Computed values

formula  system  functional  remark  result
gas-phase reaction PtMe2(cod) + H2 → PtHMe(cod) + CH4  cod: 1,5-cyclooctadiene  ωB97M(2)//PBE0-D3(BJ)  not checked against measurements  enthalpy of reaction at 298 K -47.7 kJ mol⁻¹
the gas-phase reaction Rh(MeCp)(chd) → Rh(cyclo[CH2CHCHCHCHCH]) + cyclo[C(CH3)CHCH2CHCH]  chd: 1,3-cyclohexadiene  RPBE//PBE0-D3(BJ)  not checked against measurements; a ground state's spin is unsure  enthalpy of reaction at 298 K 268.4 kJ mol⁻¹
gas-phase oxidative addition Ir(EtCp) + HI → IrH(EtCp)I  -  CCSD(T)//ωB97X-D3(BJ)  the same calculation in ωB97M-V missed its lab check on transition metals' reaction enthalpies; strong spin-orbit coupling is left out  ΔH_rxn at 298 K -405.1 kJ mol⁻¹
gas-phase reaction cyclo[C(C(CH2)(CH3))CHCHC(CH3)CHCH] → cyclo[C(C(CH2)(CH3))CHCHC(CH2)CHCH] + H  -  RPBE//PBE0-D3(BJ)  not checked against measurements  enthalpy of reaction at 298 K 340.4 kJ mol⁻¹
gas-phase reaction MoI4 + H2 → MoHI3 + HI  -  PBE0-D3(BJ)  not checked against measurements  enthalpy of reaction at 298 K 122.7 kJ mol⁻¹; reaction entropy at 298 K and 1 bar 51 J/(mol K)
gas-phase reaction Rh(EtCp)(cod) + NH3 → Rh(NH2)(cod) + EtCpH  cod: 1,5-cyclooctadiene  PBE0-D3(BJ)  not checked against measurements  enthalpy of reaction at 298 K 209.2 kJ mol⁻¹; reaction entropy at 298 K and 1 bar 54 J/(mol K)
gas-phase reaction Ni(hfac)2 + H2O → Ni(OH)(hfac) + Hhfac  hfac: hexafluoroacetylacetonato  PBE0-D3(BJ)  not checked against measurements; a ground state's spin is unsure  enthalpy of reaction at 298 K 120.1 kJ mol⁻¹; reaction entropy at 298 K and 1 bar 60 J/(mol K)
gas-phase abstraction reaction of H atoms with SiH3Cl to give SiH3 and HCl  -  CCSD(T)//ωB97X-D3(BJ)  -  ΔH_rxn at 298 K 21.5 kJ mol⁻¹
gas-phase reaction Ti(NMe2)4 + H2O → Ti(NMe2)3(OH) + HNMe2  -  PBE0-D3(BJ)  not checked against measurements  enthalpy of reaction at 298 K -47.5 kJ mol⁻¹; reaction entropy at 298 K and 1 bar 38 J/(mol K)
gas-phase reaction MoO2(acac)2 + NH3 → MoO2(NH2)(acac) + Hacac  acac: acetylacetonato  CCSD(T)//PBE0-D3(BJ)  not checked against measurements  enthalpy of reaction at 298 K 75.5 kJ mol⁻¹
homogeneous gas reaction BCl3 + CH3 → BCl2 + CH3Cl (abstraction route)  -  r2SCAN-D4//ωB97X-D3(BJ)  -  ΔH_rxn at 298 K 146.8 kJ mol⁻¹
gas-phase reaction BHF2 → BF + HF  -  r2SCAN-D4//PBE0-D3(BJ)  not checked against measurements  enthalpy of reaction at 298 K 384.3 kJ mol⁻¹
gas-phase reaction SiH3Cl → SiH2 + HCl  -  optB88-vdW//PBE0-D3(BJ)  not checked against measurements  enthalpy of reaction at 298 K 308.1 kJ mol⁻¹
gas-phase reaction Zr(OMe)4 → ZrH(OMe)3 + HCHO  -  ωB97M(2)//PBE0-D3(BJ)  not checked against measurements  enthalpy of reaction at 298 K 250.2 kJ mol⁻¹
gas-phase reaction GeH3(OEt) → GeH3(OH) + C2H4  -  PBE0-D3(BJ)  not checked against measurements  enthalpy of reaction at 298 K 70.7 kJ mol⁻¹; reaction entropy at 298 K and 1 bar 156 J/(mol K)
gas-phase reaction Ag(NEtMe) → AgH + MeN=CHMe  -  ωB97M(2)//PBE0-D3(BJ)  not checked against measurements  enthalpy of reaction at 298 K 25.1 kJ mol⁻¹